At the r²SCAN on r²SCAN+rVV10 geometries level, a free-standing (001) film of 6 cation layers cut from polar orthorhombic (Pca21) ZrO2 (polar axis c, with 1 × (F⁻ added on the positive face and H⁺ added on the negative face) per 27 Å² cell) (remark: not checked against measurements; rough, as the bare film leaves this phase) shows an energy change from the bare film (per pair of charges put on the faces, taking up HF, negative if favorable) of -0.990 eV.
According to r²SCAN+rVV10, a free-standing (010) film of 6 cation layers cut from antipolar orthorhombic (Pbca) HfO2 (indexed on a 10.0 × 5.2 × 5.0 Å cell, with 2 H2O taken up on each face per 50 Å² cell) (remark: this method missed its lab check; the bare film is only metastable) has an energy change from the bare film (per H2O taken up, negative if favorable) of -2.557 eV.
At the r²SCAN+rVV10 level, a freestanding (101)-oriented Hf0.5Zr0.5O2 thin film 12 cation layers thick, cut from the ferroelectric orthorhombic Pca2_1 phase (polarized along c, alternating planes of hafnium and zirconium, F⁻ attached to the positive face and fluorine substituted for oxygen on the negative face, 1 of each per 37 Å²) (remark: not checked against measurements; the bare film is only metastable) shows an energy change from the bare film (per pair of charges put on the faces, taking up HF and giving off H2O, negative if favorable) of -4.825 eV and a change in ionisation energy from the bare film (from the bulk band edge, mean of both faces) of 0.50 eV.